Simulation summary

With r2SCAN+rVV10, we obtain for BaCaAg2Bi2 [P-3m1] an average Bader charge of Ba of 1.29 e, an average Bader charge of Ca of 1.41 e, an average Bader charge of Ag of -0.39 e and an average Bader charge of Bi of -0.96 e.